Calculated properties

With ωB97X-D3(BJ), we obtain for the gas-phase oxidative addition TaHCp2 + NH3 → TaH2(NH2)Cp2 a q_Hirshfeld(Ta) in the first reactant of 0.24 e, a d(N–H) of the reacting bond in the second reactant of 1.01 Å, a MBO(N–H) for the reacting bond in the second reactant of 1.00 and a N Hirshfeld charge (reactant 2) of -0.33 e.